Simulation summary

According to r2SCAN meta-GGA, Hf6GaAs2 in P-62m, hexagonal has a mean Bader basin volume (Hf) of 17.3 Å³, a mean Bader basin volume (Ga) of 20.4 Å³ and a mean Bader basin volume (As) of 24.5 Å³.
According to r2SCAN meta-GGA, CrRu4Ga3 in I4/mmm, tetragonal has a volume of 13 Å³/atom.
At the r2SCAN meta-GGA level, CrRh2O6 in P4_2/mnm, tetragonal shows a mean interband ε2 from 800 to 2500 nm of 12.
According to HSE06 hybrid DFT, Ba8Mn8O21 in Pm has a theoretical band gap of 2.5 eV.